Simulation summary

compound & space group & theory & energy difference between the n-type and p-type doping limits [eV] \\
\hline
ilmenite-type MgSnO3 & R-3 & derived from HSE06, and from the study of doping limits (r2SCAN, against HSE06's band edges) & 2.45 \\